First-principles data

Task: estimate the DD-PBE0 on HSE06 geometries result for a N substitutional on O next to a Na substitutional on Zn (N_O–Na_Zn) in B4 ZnO (charge +2, spin 1, about C1 symmetry, nucleus: Zn with 3 O at 1.92 to 1.94 Å and 1 N at 2.10 Å, 2.1 Å from the atom with the most spin) (remark: the isotropic part lacks core polarization).
Answer: isotropic hyperfine coupling constant of ⁶⁷Zn 4.76 MHz and b(⁶⁷Zn) (hyperfine convention A∥ = a + 2b) 3.60 MHz